Computed values

compound, space group, case, theory, remark, result
clean (10-10) surface of AlN, -, "Ta atom (bonded to 5 Cl, and to 2 N of the surface) of intact adsorbed TaCl5, surface coverage 1.08 nm⁻²", r²SCAN+rVV10, "partly dissociated, with a bond stretched by over 18%; at best metastable, as a reacted form is lower", smallest bonded Ta–Cl distance 2.34 angstrom; largest bonded Ta–Cl distance 2.68 angstrom; adsorbate–surface Ta–N bond length 2.05 angstrom; height relative to the topmost heavy atom of the surface before adsorption 1.6 angstrom
amorphous GaZnO_x (Ga/Zn = 1/1), -, "O atom (bonded to 1 Ga and 3 Zn; 3.68 Å from the defect) at an O vacancy (charge +2; the missing O was bonded to 2 Ga and 2 Zn; nearest metals Ga at 1.8 Å, Ga at 2.0 Å, Zn at 2.1 Å, Zn at 2.6 Å and Zn at 3.4 Å)", r²SCAN, "not checked against measurements; a learned potential made the glass; without the cell's charged background, about 0.2 eV higher per unit of positive charge; with the core hole its sign may differ", "O 1s binding energy shift without final-state effects, relative to the O average in the defect-free film -0.23 eV; initial-state O 1s core-level binding energy shift relative to the same atom in the defect-free structure -0.04 eV"
GaFI2 + HI → GaI3 + HF (gas-phase protonolysis), -, -, transition-state theory with Eckart tunneling on r²SCAN-D4//ωB97X-D3(BJ), "the same calculation in ωB97M-V missed its lab check on rates; overstated, as the saddle lies below the reactants", log₁₀ of the rate coefficient in cm³ molecule⁻¹ s⁻¹ at 100 °C in the high-pressure limit -11.0; log₁₀ of the rate coefficient in cm³ molecule⁻¹ s⁻¹ at 200 °C in the high-pressure limit -11.5; log₁₀ of the rate coefficient in cm³ molecule⁻¹ s⁻¹ at 300 °C in the high-pressure limit -11.9; log₁₀ of the rate coefficient in cm³ molecule⁻¹ s⁻¹ at 400 °C in the high-pressure limit -12.1
Sc–N bond cleavage in Sc(OH)F(H2O)-NHSc(OH)2(H2O) (a cluster model of ScN) by HF in aqueous solution, -, "3 additional explicit H₂O, etchant at 1 mol L⁻¹, path starting with binding of the new group at the metal center", PBE0-D3(BJ)/SMD//B3LYP-D4, "this method missed its lab check; includes the metal's uptake of water; the metal may hold too few waters; forms with a further bridge, which can be much lower, were left out", "reactant-complex free energy at 25 °C, referenced to the free reactants -83.1 kJ mol⁻¹; ΔG_TS1 relative to the sum of the isolated reactants (Sc–F bond making, T = 25 °C) -53.6 kJ mol⁻¹; Gibbs free energy of the intermediate (bond intact, new non-water ligand on the metal) relative to the separated reactants at 25 °C -108.0 kJ mol⁻¹; Gibbs energy of the Sc–N cleavage/H-transfer transition state TS2 at 25 °C relative to the reactants at infinite separation -63.7 kJ mol⁻¹; Gibbs free energy of the product complex relative to the separated reactants at 25 °C -169.1 kJ mol⁻¹"
dimethylaminosilane (DMAS) adsorbed on a bare Cu(110) slab, -, "molecular adsorbate, areal density 0.93 nm⁻²", rev-vdW-DF2, "the same calculation in r2SCAN+rVV10 missed its lab check; at best metastable, as a reacted form is lower in r2SCAN+rVV10", E_ads (negative for stable adsorption) -1.16 eV
HfZrO4, Pc, "Mg on Hf's site next to Sr on Hf's site, polar orthorhombic phase, Hf and Zr in alternate (001) planes, charge 0", r²SCAN, -, "O Bader charge (one atom, 4.3 Å from the defect center) -1.33 e"
a Ga vacancy near the interface of SiO2 on the polar faces of GaN, -, "3.3 Å into the GaN from interface 1, the Ga face, (0001), of GaN against SiO2, at a site bonded to 4 N", HSE, one site in one model; not converged with the cell's size; this method missed its lab check, thermodynamic charge-state transition energy (-2/-3) measured from the valence band top of amorphous SiO2 3.22 eV; conduction band minimum of amorphous SiO2 minus the (-2/-3) charge transition level 4.26 eV
the gas-phase ligand exchange RuF5 + GeH4 → RuHF4 + GeH3F, -, -, PW6B95-D3(BJ)//ωB97X-D3(BJ), not checked against measurements, ΔH_rxn at 298 K -140.7 kJ mol⁻¹